Computed values

| Crystal | Space group | Case | Method | Remark | Result |
|---|---|---|---|---|---|
| zincblende GeSi | F-43m | point defect Ir_Si, ordered host, 1×10²⁰ defects per cm³ in charge state +1, excluding free-carrier scattering | HSE06 (partly with r²SCAN force constants) + T-matrix and Boltzmann transport | the same calculation in r2SCAN missed its lab check on dopants that give free carriers; from a small supercell, whose images affect the defect strongly; the real, disordered material conducts heat much less well | ⟨τph-def⁻¹⟩ at 0.5 THz 0.060 ns⁻¹; ⟨τph-def⁻¹⟩ at 1 THz 1.4 ns⁻¹; ⟨τph-def⁻¹⟩ at 1.5 THz 19 ns⁻¹; ⟨τph-def⁻¹⟩ at 2 THz 290 ns⁻¹; ⟨τph-def⁻¹⟩ at 3 THz 59 ns⁻¹; ⟨τph-def⁻¹⟩ at 4 THz 60 ns⁻¹ |
| bixbyite In2O3 | - | point defect Ca_In, In(C2) site, q = +1, without phonon-carrier scattering, n_def = 1e20 cm⁻³ | r²SCAN + T-matrix and Boltzmann transport | this method missed its lab check on dopants that give free carriers; the defect's scattering is probably a little low | ⟨τph-def⁻¹⟩ at 0.5 THz 0.10 ns⁻¹; ⟨τph-def⁻¹⟩ at 1 THz 1.6 ns⁻¹; ⟨τph-def⁻¹⟩ at 1.5 THz 9.4 ns⁻¹; ⟨τph-def⁻¹⟩ at 2 THz 34 ns⁻¹; ⟨τph-def⁻¹⟩ at 3 THz 59 ns⁻¹; ⟨τph-def⁻¹⟩ at 4 THz 71 ns⁻¹ |
| rhombohedral GaInO4Zn | R3m | point defect Sb_In, ordered host, 1×10²⁰ defects per cm³ in charge state +2, excluding free-carrier scattering | HSE06 (partly with r²SCAN force constants) + T-matrix and Boltzmann transport | the same calculation in r2SCAN missed its lab check on dopants that give free carriers; the defect's scattering is probably a little low; the real, disordered material conducts heat much less well | ⟨τph-def⁻¹⟩ at 0.5 THz 0.015 ns⁻¹; ⟨τph-def⁻¹⟩ at 1 THz 0.22 ns⁻¹; ⟨τph-def⁻¹⟩ at 1.5 THz 1.0 ns⁻¹; ⟨τph-def⁻¹⟩ at 2 THz 3.3 ns⁻¹ |
| 4H-SiC | P63mc | W on C's site, 4H polytype, hexagonal (h) C site, charge +2, W relaxed off the site, like an interstitial beside a vacancy, no free-carrier scattering, 1e20 defects/cm³ | HSE06 (partly with r²SCAN force constants) + T-matrix and Boltzmann transport | the same calculation in r2SCAN missed its lab check on dopants that give free carriers; the defect's scattering is probably a little low; from a small supercell, whose images affect the defect strongly | ⟨τph-def⁻¹⟩ at 2 THz 12 ns⁻¹; ⟨τph-def⁻¹⟩ at 3 THz 65 ns⁻¹; ⟨τph-def⁻¹⟩ at 4 THz 220 ns⁻¹; ⟨τph-def⁻¹⟩ at 6 THz 280 ns⁻¹; ⟨τph-def⁻¹⟩ at 8 THz 240 ns⁻¹; ⟨τph-def⁻¹⟩ at 12 THz 200 ns⁻¹ |